First-principles data

Compound, Space group, System, measured, Theory, Calculated band gap Eg [eV]
NaBaAgSnSe4, "I-4, No. 82", -, -, TM, 0.95
Mg3AlGaSe6, R3m, -1.5% uniaxial strain along [1-100], -, HSE06+D3(BJ), 0.54
Cr2Fe, Cmcm, -, -, OFR2, 0.00
zircon-type LuVO4, I41/amd, +0.8% biaxial strain in the (001) plane, unstrained LuVO4 (I41/amd): band gap 3.8 eV (single crystal), DFT-PBEsol, 2.92